Calculated properties

hexagonal V₄ZnAlC₂ (P-6m2) by r2SCAN → computed band gap E_g 0.00 eV
FrAu3SeS (Cm) by HSE06 → computed band gap E_g 2.53 eV